Computed values

CuPt-ordered In2AsSb(11-20), 4.5 Å film / PBEsol / E_vac − E_VBM: 5.0 eV
Ru2CoNiAl4 (R-3m), Mn substituting for Ru, 1 in 8 / PBEsol / a-axis length: 4.109 Å / lattice constant c: 20.11 Å / mean dopant-site bond length (CN = 8): 2.480 Å / ΔV_atom/V_atom: -0.666 %